Simulation summary

- NaN3 (space group C2/m): HSE06 hybrid DFT calculated lowest direct bandgap 5.80 eV
- InSnP (space group P3m1): r2SCAN meta-GGA density ρ 5.06 g/cm³, decomposition energy (negative if stable) 84 meV/atom, E_coh 3.18 eV/atom, Fermi-level density of states 0.04 per eV per atom
- CsCl-type LiPd (space group Pm-3m): r2SCAN meta-GGA net magnetic moment μ 0.00 μB per atom
- hexagonal CsRh2In9 (space group P6/mmm, No. 191): r2SCAN meta-GGA net magnetic moment μ 0.00 μB per atom
- orthorhombic Ca3PbS4 (space group Cmmm, No. 65): HSE06 hybrid DFT volume per atom 24.1 Å3/atom
- monoclinic ScAgAu3 (space group Cm, No. 8): DFT (PBEsol) volume per atom 17.2 Å3/atom
- t-BaSnF4: the Bethe-Salpeter equation (on r²SCAN's bands) Bethe-Salpeter binding energy Eb of the first singlet exciton 0.938 eV, energy of the first bright exciton relative to the lowest singlet exciton 0.000 meV, total oscillator strength f_tot of the first bright exciton 6.46 per nm³, lowest bright exciton oscillator strength for optimally polarised light 9.7 per nm³, singlet–triplet exchange splitting of the lowest exciton 594.6 meV
- cubic ScMgRh2 (space group Fm-3m, No. 225): DFT (PBEsol) E_form -0.76 eV/atom